DFT results

| Crystal | Case | Theory | Remark | Mean adsorption energy per F atom (F taken from gaseous HF minus ½ H2, negative if exothermic) [eV] |
|---|---|---|---|---|
| a layer of atomic F on the Si-terminated TaSi2(10-12) surface | 9.8 F atoms/nm² | rev-vdW-DF2 | this method missed its lab check on pure metals; the layer reconstructs the surface, and other reconstructions may be lower; metastable, as a structure with a displaced host atom lies lower | -1.17 |